Calculated properties

GGA-PBEsol gives La4SeSO12 [C2, No. 5] an energy of mixing from La2SO6 and La2SeO6 in the C2/c structure of 2.195 meV/atom.